DFT results

| Crystal | Space group | System | Theory | Average outward displacement of the defect's nearest neighbors [Å] | Largest host-atom relaxation distance [Å] |
|---|---|---|---|---|---|
| HgZnS2 | Cm | neutral Hg-on-Zn antisite (site 1 of 3), 36-atom cell | DFT (PBE) | 0.178 | 0.201 |
| gallium aluminum phosphide (GaAlP2) | P-4m2 | neutral Ga monovacancy (V_Ga), 32-atom supercell | DFT (PBEsol) | -0.113 | 0.114 |
| 211 MAX phase Zr2AlC | - | neutral C monovacancy (V_C), 32-atom supercell | DFT (r2SCAN) | 0.069 | 0.070 |
| copper platinum tungsten oxide (Cu2PtWO6) | R-3 | neutral W monovacancy (V_W), 40-atom supercell | DFT (PBEsol) | 0.016 | 1.240 |